Simulation summary

Task: estimate the DFT-LDA result for vacancy-compensated Zn-doped Pca2₁ Hf₀.₅Zr₀.₅O₂, Zn on 3.12% of cation sites and vacancies on 1.56% of O sites (one Zr₁₆Hf₁₅ZnO₆₃ quasi-random supercell as a single-domain (111) film, equibiaxial strain of +2%, Voigt axes set with 1 on the long axis and 3 on the polarization vector counted from the fluorite structure) (remark: not checked against measurements).
Answer: effective piezoelectric coefficient d33,f of a clamped film along the film normal 2.00 pm/V

Task: estimate the harmonic transition-state theory on rev-vdW-DF2 result for the reaction AlH(CH3)2F* → AlH(CH3)F* + CH3* on Al/Ru-terminated RuAl(110) (remark: this method missed its lab check on barriers).
Answer: lg(k_fwd/s⁻¹) at 200 °C 10.7, lg(k_fwd/s⁻¹) at 300 °C 11.0, lg(k_fwd/s⁻¹) at 400 °C 11.2 and 300 °C reverse rate constant per site at unit coverages, log10(k/s⁻¹) 2.7

Task: estimate the PBE0-D3(BJ) on r2SCAN+rVV10 geometries result for the reaction Al-O + NH3 → Al-NH2 + H-O of one molecule with one Al-O bond in Al₂SiO₅ in non-crystalline form (at one Al–O–Al bridge of 169° chosen for a low-energy transition state and product, scissile bond 1.72 Å, 4 O around the attacked Al, 2 Al around the leaving O) (remark: barely checked against measurements; a learned potential made the glass; other bonds change too; probably about 0.2 eV too low, to judge by coupled cluster on molecules; the search is unsure in glasses with a metal; includes the molecule's move from another atom, where it may react more easily; the attacked bond doesn't fully break).
Answer: energy barrier relative to the most stable pre-reaction complex at the bond 1.36 eV

Task: estimate the ωB97M-V/SMD//B3LYP-D4 result for the second transition state in the aqueous oxidation of the Si-C bond of Si(OSiH3)(OH)2-CH3 (a cluster model of a low-k organosilicate) by H2SO5 (3 further explicit waters, etchant at 1 mol/L, its parts already together, multistep oxidation; at this point: C-O forms, Si-C breaks, O-O breaks and 2 H transfers) (remark: probably too high, as this functional overestimates saddles with a long O-O bond).
Answer: Si(central)–C(leaving) Wiberg index 0.53, net atomic charge of the silicon centre from intrinsic atomic orbitals 1.84 e and intrinsic atomic orbital (IAO) charge of the departing carbon -0.77 e

Q: What does rev-vdW-DF2 give for solid Ru(C20H28) (C20H28 has SMILES CC(C)(C)C([c-]1cccc1)C([c-]1cccc1)C(C)(C)C) (8-formula-unit primitive cell of the Pbca molecular solid)?
A: The Ru-C bond length (avg.) is 2.170 angstrom, the closest approach of hydrogen atoms in different molecules is 2.15 angstrom, the smallest intermolecular C–H separation is 2.78 angstrom, the closest approach of carbon atoms in different molecules is 3.62 angstrom and the smallest intermolecular Ru–C separation is 3.96 angstrom.

Task: estimate the r2SCAN+rVV10 result for 1L AlInSe₃ (α-In₂Se₃ prototype, bottom→top Se-Al-Se-In-Se) (ref. polar phase with the 4-coordinated metal on the bottom, reversed-polarization state, fully relaxed lattice) (remark: not checked against measurements).
Answer: energy relative to the polar form 171.83 meV per 5-atom cell

Q: What does PBEsol on HSE06 geometries give for the vacancy–N complex (VIn–NO) in bixbyite In₂O₃ [Ia3̄, #206] (charge 0, spin 1, on the In site with 6 O at a mean 2.19 Å, about C1 symmetry, nucleus: O with 4 In at 2.17 to 2.22 Å, 2.91 Å from the atom with the most spin)?
A: The isotropic ¹⁷O HFCC is -9.63 MHz, the anisotropic ¹⁷O hyperfine coupling constant b (A∥ = a + 2b) is -1.63 MHz and the atomic spin population (Voronoi partitioning) is 0.036 electrons.

Task: estimate the PBEsol (partly with r2SCAN force constants) + T-matrix and Boltzmann transport result for a Ti-on-In substitution (TiIn) in hexagonal InN (charge +1, defect conc. 1E20 cm-3, w/o free-carrier scattering) (remark: the same calculation in r2SCAN missed its lab check on dopants that give free carriers; the defect's scattering is probably a little low; from a small supercell, whose images affect the defect strongly; the host's gap nearly or wholly closes in this functional).
Answer: avg. phonon-defect scattering rate (ΔIFC only, f = 0.5 THz) 0.0038 ns⁻¹, avg. phonon-defect scattering rate (ΔIFC only, f = 1 THz) 0.082 ns⁻¹, avg. phonon-defect scattering rate (ΔIFC only, f = 1.5 THz) 0.61 ns⁻¹, avg. phonon-defect scattering rate (ΔIFC only, f = 2 THz) 2.8 ns⁻¹, avg. phonon-defect scattering rate (ΔIFC only, f = 3 THz) 24 ns⁻¹ and avg. phonon-defect scattering rate (ΔIFC only, f = 4 THz) 38 ns⁻¹

Q: What does ωB97M-V//ωB97X-D3(BJ) give for the gas-phase protolysis Al(CH3)2Cl + CH3C(O)OH → Al(CH3C(O)O)(CH3)2 + HCl?
A: The Eckart tunneling coefficient of the highest-lying transition state at 100 °C is 1, the Eckart tunneling coefficient of the highest-lying transition state at 200 °C is 1, the Eckart tunneling coefficient of the highest-lying transition state at 300 °C is 1 and the Eckart tunneling coefficient of the highest-lying transition state at 400 °C is 1.

Q: What does ωB97M-V/SMD//B3LYP-D4 give for the reaction of HF with the germanium silicate model compound GeF₃-OSi(OH)₃ to break the Ge–O bond under aqueous conditions (plus 3 explicit H2O, etchant conc. 1 M, proceeding associatively) (remark: this method missed its lab check)?
A: The Δ‡G at 25 °C (greatest increase from the reactants or any preceding local minimum) is 42.2 kJ/mol and the decadic logarithm of the Eyring–Polanyi rate per bond in s⁻¹ at 25 °C with etchant at 1 mol dm⁻³ is 5.4.

Task: estimate the hybrid DFT (HSE06) result for the Sc–Li complex (ScAl–LiAl) in wurtzite AlN [P6₃mc, #186] (spin-1/2 center with charge -1, near-Cs symmetry).
Answer: total aluminum spin population 0.00 electrons, total lithium spin population 0.02 electrons, total nitrogen spin population 0.98 electrons and total scandium spin population 0.00 electrons

Q: What does r2SCAN-D4/SMD//B3LYP-D4 give for the Si–N scission of a water-solvated silicon nitride cluster (Si(NH₂)₃-N(SiH₃)₂) by H₃PO₄ in combination with the H₃O⁺ cation (associative route in 1 M pre-associated etchant with 3 extra explicit solvent waters) (remark: this method missed its lab check)?
A: The G(TS5) − G(separated reactants) at 25 °C for the step with 3 H transfers is -87.0 kJ/mol and the ΔG(TS6, Si–N cleavage) vs. separated reactants at 25 °C is -88.7 kJ/mol.